Computed values

| crystal | space group | method | result |
|---|---|---|---|
| Sc2MgGa2 | P4/mbm | DFT-r2SCAN | work of adhesion to GaN(10−10) by r2SCAN 2.18 J/m²; wetting ratio with GaN(10−10) by r2SCAN 0.75 |
| rock-salt NbC | Fm-3m | DFT-r2SCAN | work of adhesion to GaN(10−10) by r2SCAN 1.10 J/m²; energy of the interface with GaN(10−10) by r2SCAN 2.32 J/m²; wetting ratio with GaN(10−10) by r2SCAN 0.35 |
| rock salt titanium nitride | - | DFT-r2SCAN | work of adhesion to GaN(10−10) by r2SCAN 1.36 J/m² |
| Er2MgGa2 | P4/mbm | DFT-r2SCAN | work of adhesion to GaN(10−10) by r2SCAN 1.90 J/m²; wetting ratio with GaN(10−10) by r2SCAN 0.67 |